First-principles data

| Formula | Case | Functional | Remark | Result |
|---|---|---|---|---|
| SiCl4 adsorption on fluorinated monoclinic HfO2(001), bridging F coverage 7.6 nm⁻² | molecular adsorbate, areal density 0.95 nm⁻² | r2SCAN+rVV10 | one of several forms of this termination; the surface is metastable, as it has a lower form; at best metastable, as a reacted form is lower in r2SCAN+rVV10 | adsorbate net charge from Bader analysis 0.04 e; vacuum level shift upon adsorption -0.41 eV |
| In–Ba pair (neutral atoms, isolated) | lowest electronic state found, positive when Ba carries the partial positive charge | scalar-relativistic r2SCAN | - | net electric dipole at a pair distance of 2.4 Å 2.33 D; net electric dipole at a pair distance of 2.6 Å 3.63 D; net electric dipole at a pair distance of 2.8 Å 4.61 D |